{"formula": "La3GeS2", "sg": "P-3m1", "case": "(11-20) surface, 6.4 Å film", "xc": "r2SCAN+SOC", "DOS within ~0.2 eV of E_F [states/eV per atom]": 0.698}
{"formula": "ZrTiTe3", "sg": "P21/m", "case": "(010) surface, 9.5 Å film", "xc": "DFT (LDA)", "DOS within ~0.2 eV of E_F [states/eV per atom]": 0.596}
{"formula": "LaZn2As2", "case": "(10-11) film, about 10 Å thick (on the ordered crystal's own axes), with Ga for the outermost Zn", "xc": "WC", "DOS within ~0.2 eV of E_F [states/eV per atom]": 0.246}
{"formula": "HfPd4Al3", "sg": "R-3m", "xc": "vdW-DF2", "DOS within ~0.2 eV of E_F [states/eV per atom]": 0.486}
{"formula": "Sc3GaO", "sg": "P6_3/mmc", "case": "(10-10) facet, 15.8 Å film", "xc": "DFT-HSE06", "DOS within ~0.2 eV of E_F [states/eV per atom]": 0.734}
{"formula": "NiCuAl2", "sg": "R3m", "case": "(11-20) surface, 6.8 Å film", "xc": "DFT-PBEsol", "DOS within ~0.2 eV of E_F [states/eV per atom]": 0.679}
{"formula": "MgNbCo2", "sg": "Fm-3m", "case": "(110) facet, 10.6 Å film", "xc": "DFT (LDA)", "DOS within ~0.2 eV of E_F [states/eV per atom]": 0.857, "largest atomic spin magnetic moment [μ_B]": 0.000}
{"formula": "Pd4AuSn", "sg": "C2/m", "xc": "rev-vdW-DF2", "DOS within ~0.2 eV of E_F [states/eV per atom]": 0.433}
{"formula": "Mg3Ga2Al", "case": "film with its surfaces parallel to the (010) planes, about 7 Å thick ({001} on the underlying tetragonal axes), with Ag for the outermost Mg", "xc": "DFT-PBEsol", "DOS within ~0.2 eV of E_F [states/eV per atom]": 0.469}
{"formula": "IrO2", "sg": "P4_2/mnm", "case": "(100) facet, 11.2 Å film", "xc": "DFT (LDA)", "remark": "doubtful: the cells may differ in a second way, such as a distortion that only some of them made, so their differences needn't come from the stated change", "DOS within ~0.2 eV of E_F [states/eV per atom]": 0.793}
{"formula": "ZrCd", "sg": "P4/nmm", "case": "(100) surface, 9.2 Å film", "xc": "r2SCAN+SOC", "DOS within ~0.2 eV of E_F [states/eV per atom]": 0.947}
{"formula": "Zr2CrZn", "sg": "P4/mmm", "case": "(110) surface, 6.9 Å film", "xc": "DFT-r2SCAN", "remark": "doubtful", "DOS within ~0.2 eV of E_F [states/eV per atom]": 0.777}
{"formula": "Y5PtZn4", "sg": "P4/mmm", "case": "(110) facet, 5.0 Å film", "xc": "DFT-PBEsol", "DOS within ~0.2 eV of E_F [states/eV per atom]": 1.236}
{"formula": "HfFe4Ge2", "sg": "P4_2/mnm", "case": "(100) facet, 3.5 Å film", "xc": "r2SCAN+rVV10", "DOS within ~0.2 eV of E_F [states/eV per atom]": 0.778, "near-E_F spin polarization [%]": -12.44, "largest atomic spin magnetic moment [μ_B]": 2.994}
{"formula": "Pt4Ag5", "sg": "I4/mmm", "xc": "DFT-HSE06", "DOS within ~0.2 eV of E_F [states/eV per atom]": 0.348}
{"formula": "ZrIrSi", "sg": "Pnma", "case": "(100) surface, 9.8 Å film", "xc": "HISS+SOC", "DOS within ~0.2 eV of E_F [states/eV per atom]": 0.278}
{"formula": "Ru4FeAl5", "sg": "P4/mmm", "xc": "DFT-r2SCAN", "DOS within ~0.2 eV of E_F [states/eV per atom]": 0.608, "near-E_F spin polarization [%]": -11.58, "largest atomic spin magnetic moment [μ_B]": 2.428}
{"formula": "LaPdCuSn2", "sg": "P2_1/m", "case": "(010) facet, 8.9 Å film", "xc": "DFT-HSE06", "DOS within ~0.2 eV of E_F [states/eV per atom]": 0.488}
{"formula": "Mg5Pt3", "sg": "I4/mcm", "case": "(101) facet, 7.0 Å film", "xc": "DFT-PBEsol", "remark": "doubtful", "DOS within ~0.2 eV of E_F [states/eV per atom]": 0.375}
{"formula": "SrRh2Sn2", "sg": "I4/mmm", "xc": "OFR2", "DOS within ~0.2 eV of E_F [states/eV per atom]": 0.410}
{"formula": "Ba4Au3", "case": "film with its surfaces parallel to the (10-11) planes, about 9 Å thick, with La for the outermost Ba", "xc": "DFT-HSE06", "DOS within ~0.2 eV of E_F [states/eV per atom]": 0.750}
{"formula": "SrMg2Ag4", "sg": "I4/mmm", "xc": "DFT-PBEsol", "remark": "doubtful", "DOS within ~0.2 eV of E_F [states/eV per atom]": 0.336}
{"formula": "TiNi4P2", "sg": "P4_2/mnm", "case": "(001) facet, 7.0 Å film", "xc": "DFT-r2SCAN", "DOS within ~0.2 eV of E_F [states/eV per atom]": 0.817}
{"formula": "FePt2Zn", "sg": "P4/mmm", "case": "(110) surface, 3.9 Å film", "xc": "DFT-r2SCAN", "DOS within ~0.2 eV of E_F [states/eV per atom]": 0.719, "largest atomic spin magnetic moment [μ_B]": 3.442}
{"formula": "Pt3In8Ga", "sg": "Pm-3m", "case": "(111) facet, 7.4 Å film", "xc": "r2SCAN+SOC", "DOS within ~0.2 eV of E_F [states/eV per atom]": 0.389}
{"formula": "FrPbSb", "sg": "C2/m", "xc": "optB86b-vdW", "DOS within ~0.2 eV of E_F [states/eV per atom]": 0.189}
{"formula": "La3P2", "sg": "R-3m", "case": "(11-20) surface, 8.3 Å film", "xc": "SCAN+rVV10", "DOS within ~0.2 eV of E_F [states/eV per atom]": 0.817}
{"formula": "Sr3In4Ge2", "sg": "C2/m", "case": "(110) surface, 12.9 Å film", "xc": "DFT-PBEsol", "DOS within ~0.2 eV of E_F [states/eV per atom]": 0.271}
{"formula": "WMo2Ru3", "sg": "P-6m2", "xc": "GAM", "DOS within ~0.2 eV of E_F [states/eV per atom]": 0.912}
{"formula": "Sr5Ga2", "sg": "C2/c", "case": "(001) facet, 8.1 Å film", "xc": "DFT-HSE06", "DOS within ~0.2 eV of E_F [states/eV per atom]": 0.862}
{"formula": "Pd2Au2Bi", "sg": "P4/mbm", "case": "(100) facet, 7.2 Å film", "xc": "DFT-HSE06", "DOS within ~0.2 eV of E_F [states/eV per atom]": 0.316}
{"formula": "Mg6Pt5Ag", "sg": "P2/m", "case": "(001) facet, 20.5 Å film", "xc": "DFT-HSE06", "DOS within ~0.2 eV of E_F [states/eV per atom]": 0.239}